{"formula": "bare Ir(111)", "case": "surface Ir atom (bonded to 9 Ir, and to O of the adsorbate; level with the adsorbate-free surface's top heavy atom) beside intact adsorbed iPrOH, coverage 0.98 per nm²", "xc": "r²SCAN+rVV10", "lower end of the Ir–Ir bond-length range [Å]": 2.69, "longest Ir–Ir bond [Å]": 2.74, "surface–adsorbate Ir–O bond length [Å]": 2.23}